We ran PBEsol on rhombohedral Al2Ni3In (R-3m) and found that its ΔEf is -0.1 eV per atom.
We ran HSE06 on tetragonal AgTlSiSe4 (I-4) and found that its ΔEf is -0.4 eV per atom.
We ran HSE06 on hexagonal Ti2As (P-62m) and found that its ΔEf is -1.0 eV per atom.
When Ra2MgF6 (I4/mmm) is calculated with PET-MAD-S 1.6 (machine-learned potential), the ΔEf is -4.1 eV per atom.